Simulation summary

When the reaction IrCl(CO)3(g) + Al(CH3)2Cl(g) + 1/2 H2(g) → Ir(s) + Al(CH3)Cl2(g) + 3 CO(g) + CH4(g) is calculated with optB88-vdW//rev-vdW-DF2 (remark: this method missed its lab check, putting depositions too far uphill), the electronic reaction energy is 0.27 eV, the reaction free energy with each gas at 1 bar (200 °C) is -1.32 eV, the reaction free energy with each gas at 1 bar (300 °C) is -1.64 eV and the reaction free energy with each gas at 1 bar (400 °C) is -1.95 eV. When the band of the O-H stretch of hydrogen-bonded OH bonded to two Al (the 2nd highest in wavenumber of 3 such; 3 modes per cell) at the reacting site after the step O-H* + MoF6 → O-MoF5* + HF on hydroxylated alpha-Al<sub>2</sub>O<sub>3</sub> (0001) carrying 15.3 × 10¹⁴ bridging OH/cm² (in-plane cell area of 1.4 nm²) is calculated with rev-vdW-DF2 (remark: the product may have lower forms), the mean length of the stretching bonds is 0.973 Å. When the gas-phase dissociation CH2FCF2 → CH2=CF2 + F (parent molecule: 1,1,2-trifluoroethyl radical) is calculated with ωB97M-V//ωB97X-D3(BJ) (remark: not checked against measurements), the bond dissociation energy at 0 K is 1.96 eV. We ran DFT (r2SCAN) on interstitial H near the SiO<sub>2</sub>/4H-SiC interfaces on both polar faces (4.7 Å into the 4H-SiC from interface 2, the C face, (000-1), of 4H-SiC against SiO2, bonded to 1 C + 1 Si at charge +1, bonded to 3 Si at charge -1) (remark: one site in one model; the same calculation in HSE06 missed its lab check) and found that its transition level above valence band of 4H-SiC (+1/-1) is 1.38 eV. When As-substituted Si (Fd-3m, dopant site fraction 3.12%, dopant density 1.5×10²¹ cm⁻³) (neutral dopants in a periodic supercell, undoped r2SCAN lattice parameters) is calculated with DFT (r2SCAN), the mean linear lattice strain if the cell were freed is 0.003 % and the linear lattice strain per dopant density is 0.02 Å³. When calcium substituting for indium (Ca<sub>In</sub>) in ZnInGaO<sub>4</sub> (indium gallium zinc oxide) (R3m) is calculated with r2SCAN with HSE06 band edges (remark: a further charge may be stable; this method missed its lab check), the highest stable charge is 0.00 e and the lowest stable charge is -1 e. When the reaction In* + 3 F* + 3 Ga(NMe2)3(g) → In vacancy + In(NMe2)3(g) + 3 GaF(NMe2)2(g) at a top In atom (originally bonded to 6 F) on InF3(01-12) (1.17 nm² cell) is calculated with r2SCAN+rVV10 (remark: this method missed its lab check on which materials etch), the overall reaction energy per atom removed is 4.68 eV. When EtOH adsorbed on a free monolayer of MoS2, with one top S in 16 missing (not dissociated, surface concentration 0.72E14 cm-2) is calculated with rev-vdW-DF2//r2SCAN+rVV10 (remark: not checked against measurements), the adsorption energy (negative if bound) is -0.32 eV. When the gas-phase reaction SiMe3(NMe2) → SiHMe3 + MeN=CH2 is calculated with ωB97M-V//PBE0-D3(BJ) (remark: not checked against measurements), the reaction enthalpy at 298 K is 149.8 kJ/mol, the Gibbs energy of reaction at 298 K and 1 bar is 102 kJ/mol, the Gibbs energy of reaction at 500 K and 1 bar is 68 kJ/mol and the Gibbs energy of reaction at 700 K and 1 bar is 35 kJ/mol. When gaseous BMeF (name: fluoro(methyl)boron) is calculated with ωB97M-V//ωB97X-D3(BJ), the change in the cation's energy on relaxing from the neutral's geometry is -1.50 eV and the change in the anion's energy on relaxing from the neutral's geometry is -0.22 eV. When the aqueous oxidation of the Si-Si bond of SiHF-Si on an edge of a ten-atom cage cut from silicon and capped with H, as on a (100) face (a cluster model of silicon) by HO2⁻ (3 further explicit waters, etchant at 1 mol/L, multistep oxidation) is calculated with r2SCAN-D4/SMD//B3LYP-D4 (remark: this method missed its lab check; no saddle was found, so a constrained structure stands in for it), the Gibbs energy of the first transition state relative to the separated reactants (Si-O forms, 25 °C) is 22.0 kJ/mol. We ran B2GP-PLYP-D3(BJ)//ωB97X-D3(BJ) on the gas-phase dissociative electron attachment e⁻ + MoOCl(NEt2) → MoO(NEt2) + Cl⁻ (remark: not checked against measurements; a ground state's spin is unsure) and found that its thermochemical threshold energy at 0 K is 0.99 eV. We ran DD-r2SCAN on an aluminum monovacancy (V<sub>Al</sub>) in 2H-aluminum nitride (ground-state structure at each charge state q) (remark: not checked against measurements) and found that its lowest principal value of the elastic dipole (positive if it expands the crystal) (charge -1, Fermi level at the valence band top) is -2.6 eV, its middle principal value of the elastic dipole (positive if it expands the crystal) (charge -1, Fermi level at the valence band top) is 8.8 eV and its highest principal value of the elastic dipole (positive if it expands the crystal) (charge -1, Fermi level at the valence band top) is 12.2 eV. When the cleavage of the Si–Si bond in the Si cluster model SiF<sub>3</sub>-Si(SiH<sub>3</sub>)<sub>3</sub> by aqueous OH⁻ (extra explicit waters: 3, etchant: 1 M, mechanism: associative) is calculated with ωB97M-V/C-PCM//B3LYP-D4 (remark: this method missed its lab check; the change with temperature is unreliable), the log10 of the Eyring rate per bond in s⁻¹ (80 °C, 1 mol/L of etchant) is 4.6. We ran r2SCAN+rVV10 on Ga-doped wurtzite Al<sub>0.67</sub>Sc<sub>0.33</sub>N with Ga on 16.7% of cation sites ((0001) growth plane, +3% biaxial strain, disorder represented by a single quasi-random Al<sub>24</sub>Sc<sub>16</sub>Ga<sub>8</sub>N<sub>48</sub> supercell) (remark: not checked against measurements) and found that its static permittivity perpendicular to c (at fixed strain) is 10.31 and its static permittivity along c (at fixed strain) is 16.22. We ran HSE06 ΔSCF on r2SCAN+rVV10 geometries on an N atom (bonded to 2 C and Si, and to Hf of the surface) of intact adsorbed SiMe2(NMe2)2 on hydroxylated (-111) surface of monoclinic HfO<sub>2</sub> with 2.3 terminal and 2.3 bridging OH groups per nm² (areal coverage of 0.76 per square nanometer) (remark: its lab check passed, but had no case like this) and found that its core-level N 1s binding energy (from the vacuum level of the adsorbate-free surface, calibrated to one measured line) is 404.15 eV. When gaseous Mo(CO)3(NH3) (name: amminetricarbonylmolybdenum) is calculated with PBE0-D3(BJ)//ωB97X-D3(BJ) (remark: not checked against measurements), the vertical ionization energy is 7.50 eV, the adiabatic ionization energy is 7.24 eV, the vertical electron affinity is 0.73 eV, the adiabatic electron affinity is 0.83 eV and the anion vertical detachment energy is 0.88 eV. When tetragonal (P42/nmc) Hf<sub>0.25</sub>Zr<sub>0.75</sub>O<sub>2</sub> doped with 6.25 at.% Ce (cation basis) (stress-free, Zr<sub>23</sub>Hf<sub>7</sub>Ce<sub>2</sub>O<sub>64</sub> SQS supercell, one configuration) is calculated with DFT (LDA) (remark: the same calculation in r2SCAN+rVV10 missed its lab check), the energy relative to the polar Pca21 phase is 8.5 meV per formula unit. We ran hybrid DFT (HSE06) on interstitial O near the interface of amorphous Al2O3 on amorphous InGaZnO4 (0.5 Å into the amorphous InGaZnO4 from interface 1, bonded to 1 O at charge +2, bonded to 2 Ga + 1 Zn at charge -2) (remark: one site in one model; a metastable level; includes a wider rearrangement of the stack; the defect moves or rebonds away from this site; not converged with the cell's size; this method missed its lab check) and found that its transition level above valence band of amorphous InGaZnO4 (+1/-2) is 1.43 eV, its transition level above valence band of amorphous InGaZnO4 (-1/-2) is 1.04 eV, its transition level below conduction band of amorphous InGaZnO4 (-1/-2) is 1.58 eV, its transition level above valence band of amorphous Al2O3 (-1/-2) is 0.65 eV and its transition level below conduction band of amorphous Al2O3 (-1/-2) is 4.79 eV. We ran rev-vdW-DF2 on one In-for-Si substitution 1.5 Å deep in CoSi<sub>2</sub>(111) with Si termination (remark: metastable, as the impurity lies lower away from the site) and found that its height of In above the clean surface's top atoms is -1.41 Å, its displacement of In from the lattice site is 0.05 Å, its distance from In to the nearest Co is 2.46 Å, its distance from In to the nearest Si is 2.73 Å, its Bader charge of In is 0.47 e and its largest displacement of a host atom is 0.27 Å. When a freestanding 0.72-nm-thick (110)-oriented thin film of Al<sub>3</sub>Sc (scandium trialuminide) (Pm-3m) (thickness 5 atomic layers, two Al-terminated surfaces, plus an ordered top-side H adlayer, areal density 4.2 at./nm²) is calculated with PBEsol on rescaled r2SCAN geometries, the density of states at the Fermi level (per atom of the conductor) is 0.465 states/(eV atom). We ran transition-state theory on CCSD(T)//PBE0-D3(BJ) on the gas-phase reaction BH2(OSiMe3) → BH + SiMe3(OH) (remark: not checked against measurements; the saddle lies below the separated products) and found that its log10 of the high-pressure rate constant in s⁻¹ (200 °C) is -36.5, its log10 of the high-pressure rate constant in s⁻¹ (300 °C) is -27.7 and its log10 of the high-pressure rate constant in s⁻¹ (400 °C) is -21.5. We ran optB88-vdW//r2SCAN+rVV10 on the reaction pyridine → C5H4N* + H* (by C-H scission) on amorphous WO3 with 4.1 OH per nm² (a model of tungsten's native oxide) (1.46 nm² cell) (remark: r2SCAN+rVV10 missed its lab check on barriers; a lower path may exist; one patch of a glass that a learned potential made) and found that its activation barrier (from the adsorbed state) is 2.66 eV and its transition-state energy (relative to the separated reactants) is 1.39 eV. We ran r2SCAN+rVV10 on anatase TiO2 ((101) film at -0.5% biaxial strain, space group C2/m) (remark: not checked against measurements) and found that its mean bond length of Ti is 1.942 Å, its shortest bond of Ti is 1.921 Å, its effective coordination number of Ti is 6, its largest displacement of Ti from its ideal site is 0.01 Å and its largest displacement of O from its ideal site is 0.01 Å.